Simulation summary

Calculations on the reaction Ru(C5H5)* + H2 → RuH(C5H5)* + H* (with that H on an atom that held the fragment) on amorphous TiO2 with 4.1 OH per nm², carrying the product of O-H* + RuCp2 → O-Ru(C5H5)* + CpH (1.46 nm² cell) with r²SCAN+rVV10 (remark: one patch of a glass that a learned potential made; the path runs on past a lower product) yield a r(H–O) for the bond formed, product structure of 0.98 Å and a r(Ru–H) for the bond formed, product structure of 1.64 Å.

Calculations on the reaction Ru(EtCp)* + H2 → RuH(EtCp)* + H* (with that H on an atom that held the fragment) on amorphous SiO2 with 4.1 OH per nm², carrying the product of O-H* + Ru(EtCp)(NC4H4) → O-Ru(EtCp)* + pyrrole (1.45 nm² cell) with r²SCAN+rVV10 (remark: one patch of a glass that a learned potential made; the precursor's own reaction is doubtful; the slab has a lower form) yield a r(H–O) for the bond formed, product structure of 1.04 Å and a r(Ru–H) for the bond formed, product structure of 1.69 Å.

With r²SCAN+rVV10, we obtain for the reaction Ru(C5H5)* + H2 → RuH(C5H5)* + H* (with that H on an atom that held the fragment) on amorphous WO3 with 4.1 OH per nm² (a model of tungsten's native oxide), carrying the product of O-H* + RuCp2 → O-Ru(C5H5)* + CpH (slab cell with a surface area of 1.46 nm²) (remark: one patch of a glass that a learned potential made; the path was followed in a higher electronic state; the precursor's own reaction is doubtful) a r(H–O) for the bond formed, product structure of 0.98 Å and a r(Ru–H) for the bond formed, product structure of 1.60 Å.